First-principles data

Within r²SCAN+D3(BJ), TiSnS₃Te in P3m1 is found to have an electronic density of states near the Fermi level (within about 0.2 eV) of 0.520 states/eV per atom.
V₆WSn in Pm-3 was studied in GAM, where its electronic density of states near the Fermi level (within about 0.2 eV) equals 0.885 states/eV per atom.
Within r²SCAN+rVV10, LaIr in Cmcm is found to have an electronic density of states near the Fermi level (within about 0.2 eV) of 0.239 states/eV per atom and a mean carrier speed at the Fermi energy of 2.947 10⁵ m/s.
Within revTPSS, ZrTiNb2Si2 in P4mm is found to have an electronic density of states near the Fermi level (within about 0.2 eV) of 0.482 states/eV per atom.